Computed values

HfTiOs2P2 (space group P-62m) by r²SCAN -> strain at the best match to AlN(0001) that keeps its symmetry 1.5 %, smallest cell that fits AlN(0001) within 2% 33 Å², strain at the best simple match to AlN(0001) 1.5 %